DFT results

Crystal	Symmetry	Theory	Volume per atom [Å³/atom]
ordered Mg₀.₅Zn₀.₅Se	#156	r2SCAN meta-GGA	24.5